Computed values

With PET-MAD-S 1.6 (machine-learned potential), we obtain for orthorhombic In₃GaSb₄ (space group Pmm2) a formation energy per atom of -0.2 eV atom⁻¹.